CaO2 (C2/c) | HSE06 hybrid DFT | theoretical smallest direct band-gap energy E<sub>g</sub>,dir 5.51 eV | density 3.22 g/cm³ | energy relative to competing phases 19 meV per atom [lab value: CaO2 (I4/mmm): density 3.23 g/cm³]
Ga12Sn5SiO30 (Amm2) | r2SCANh | density 5.80 g/cm³ | energy relative to competing phases 91 meV per atom
As2Se3 (R3c) | r2SCAN+D4 | formation energy per atom -0.11 eV per atom [lab value: As2Se3 (monoclinic, P21/c): formation enthalpy -102.5 kJ/mol (298.15 K)]
rhombohedral Sc<sub>2</sub>ZrC<sub>2</sub>Bi<sub>2</sub> (R-3m) | r2SCAN+D4 | atomic volume 19.8 A^3/atom
cubic LiCo<sub>2</sub>O<sub>4</sub> (Fd-3m) | r2SCAN meta-GGA | largest site-resolved magnetic moment 0.37 μ_B | magnetic polarization J 0.19 T | unsigned degree of spin polarisation at E<sub>F</sub> 100 % | ferromagnetic stabilization energy relative to the lowest competing magnetic order 12 meV per magnetic atom
rhombohedral Au<sub>2</sub>Nb<sub>4</sub>N<sub>3</sub> (R-3m) | revTPSS | density 11.45 g/cm³ | total DOS at the Fermi energy 0.41 per eV per atom
tetragonal MgNiN (P4<sub>2</sub>/mmc) | r2SCAN meta-GGA | density 4.51 g/cm³ | energy relative to competing phases 113 meV per atom | cohesion energy 4.12 eV per atom | total DOS at the Fermi energy 0.31 per eV per atom
trigonal ordered Hg<sub>0.8</sub>Cd<sub>0.2</sub>S (P3m1) | HSE06 with spin-orbit coupling | theoretical band gap 0.63 eV